When a Zn atom (bonded to 4 O; 2.44 Å from the defect) at interstitial H (charge -1; as a hydroxyl; nearest metals Zn at 2.2 Å, Zn at 2.4 Å, Zn at 2.4 Å, Zn at 2.4 Å and Zn at 2.8 Å) in amorphous Ga-Zn mixed oxide with a molar Ga-to-Zn ratio of 1:5 is calculated with r2SCAN (remark: not checked against measurements; a learned potential made the glass; it may ionize in a larger cell; metals trap two of the electrons, and in HSE06 such forms are almost never as stable as charge +1; includes a lasting rearrangement of the glass; without the cell's charged background, about 0.2 eV higher per unit of positive charge; with the core hole its sign may differ), the initial-state Zn 1s binding-energy shift (relative to its element's mean in the defect-free film) is -0.12 eV and the initial-state Zn 1s binding-energy shift (relative to the same atom without the defect) is 0.12 eV.